## silver copper gold iodide (AgCuAuI4) (C2)
HSE06 results
remark: doubtful: it includes the strain energy of another functional's geometry
energy of mixing from AgCu2I4 and AgAu2I4 in the I-4 structure: 0.391 meV/atom